DFT results

| formula | symmetry | case | functional | remark | result |
|---|---|---|---|---|---|
| GeTe | R3m | polar rhombohedral structure, in compression along [0001], other stresses relaxed | DFT (r2SCAN) | past the first instability in r2SCAN | length of the most stretched Ge–Te bond at 8% compressive strain 2.849 Å; length of the most stretched Ge–Te bond at 10% compressive strain 2.861 Å; length of the most stretched Ge–Te bond at 12% compressive strain 2.878 Å; length of the most stretched Ge–Te bond at 14% compressive strain 2.920 Å; length of the most stretched Ge–Te bond at 16% compressive strain 2.949 Å; length of the most stretched Ge–Te bond at 18% compressive strain 2.955 Å |
| interstitial H$_2$ molecule in 4:2:3 amorphous In-Ga-Zn oxide (ratio In:Ga:Zn) | - | mean over sites beside voids | HSE06 (relaxed in HSE06) + transition-state theory with r2SCAN prefactors | a learned potential made the glass; not checked against measurements | log₁₀(k/s⁻¹) of the lowest-barrier H$_2$ migration hop at 100 °C, q = 0 -5.6; log₁₀(k/s⁻¹) of the lowest-barrier H$_2$ migration hop at 250 °C, q = 0 -0.4; log₁₀(k/s⁻¹) of the lowest-barrier H$_2$ migration hop at 400 °C, q = 0 2.5 |
| wurtzite AlN | P63mc | Y on Al's site next to interstitial N, charge +2, spin 1/2, about C1 symmetry, nucleus: Al with 4 N at 1.83 to 2.00 Å, 2.49 Å from the atom with the most spin | r2SCAN on HSE06 geometries | the isotropic part lacks core polarization | isotropic ²⁷Al HFCC 25.0 MHz; b(²⁷Al) = (A$_∥$ − A$_{iso}$)/2 4.57 MHz |
| bond scission of adsorbed BHF$_2$ that gives BF$_2$* and H* on rhodium (111) | - | - | optB88-vdW//rev-vdW-DF2 | the same calculation in rev-vdW-DF2 missed its lab check; no saddle, as the path falls straight to the products; a reactant or product has no intact minimum | top of the proposed energy profile, with the gas-phase reactant as the zero of energy -0.14 eV |
| CdTe (space group F-43m) doped with 4.5×10²⁰ cm⁻³ Sb occupying 3.12% of the Te sublattice | - | periodic array of neutral dopants, at the undoped r2SCAN+rVV10 lattice, no spin-orbit coupling | LAK on r2SCAN geometries | not checked against measurements | VBM position above E$_F$ 0.093 eV; distance of the Fermi level below the bottom of the conduction band 1.404 eV |
| diamond-cubic Ge | - | S-vacancy complex, net spin 1 μB at charge -1 and 0 μB at charge -2 | DD-r2SCAN | less sure for a partly filled level; depends on the cell's size; such values missed their lab check | Franck–Condon shift d$_{FC}$ in charge state -1, from the geometry of charge state -2 0.05 eV; HR factor, q = -1, starting at the q = -2 geometry 3.8; effective phonon energy at charge -1, -1/-2 configuration coordinate 13 meV; Franck–Condon shift d$_{FC}$ in charge state -2, from the geometry of charge state -1 0.06 eV; HR factor, q = -2, starting at the q = -1 geometry 4.1; effective phonon energy at charge -2, -1/-2 configuration coordinate 14 meV |
| cyclo[CH(SiH)CHCHCHCH]* → (Cp)* + SiH* on the Si/Ti-terminated C54-TiSi$_2$(131) surface (axes a < b < c) | - | - | r2SCAN+rVV10//rev-vdW-DF2 | not checked against measurements | surface reaction energy ΔE, each adsorbate in its own cell -0.98 eV |
| single adsorbed cobalt atom on (0001)-oriented titanium strained 1.5% in biaxial tension | - | - | RPBE | the same calculation in r2SCAN+rVV10 missed its lab check on metal adatoms; the adatom is metastable, as it's lower once it enters or rearranges the surface; functionals disagree on its spin | energy change on adsorbing an isolated atom on the surface (negative if bound) -4.297 eV |
| ZnS | F$\bar{4}$3m | substitutional P on the S site at a perfect screw dislocation, Burgers vector 1/2⟨110⟩, line along ⟨110⟩, core structure: shuffle set, in the middle of a six-membered ring, one defect per 15.2 Å of line | HSE06 on r2SCAN geometries | the same calculation in r2SCAN missed its lab check in Si | dislocation binding energy of the defect with charge -1, positive if attractive 0.13 eV; dislocation binding energy of the defect with charge +1, positive if attractive 2.03 eV |
| Cu | Fm-3m | cleavage through a sheet of Mn on Cu sites in the (111) plane, 18.09 Mn per nm² or 1 per primitive cell of the plane, neutral cell, cut between atomic planes 2.06 Å apart | RPBE on rescaled r2SCAN geometries | not checked against measurements | relaxed work of separation W$_{sep}$ (both surfaces combined) 2.82 J m⁻² |
| 24-formula-unit anatase TiO$_2$ cell containing 2 Ga_Ti and 1 oxygen vacancy (V_O) | - | lowest arrangement found, stress-free, space group Pm, the ideal anatase cell's axes a ≤ b | DFT (LDA) | the same calculation in PBEsol on the r2SCAN+rVV10 structure missed its lab check | high-frequency dielectric constant along a 6.50; clamped-ion permittivity along the b axis 6.28; ε$_∞$ along c 5.99 |
| otherwise H-saturated Si(110) surface | - | those unreacted Si-H bonds that were held in place (9 per cell) around the step Si2H5* → SiH* + SiH4(g) (at two bonded surface atoms (Si-Si2H5 and Si-H)), 1.3 nm² cell | finite-field PBEsol | not checked against measurements; each bond is taken as a local mode | pre-reaction IR intensity summed over their stretching modes, with the field perpendicular to the surface 50 km/mol |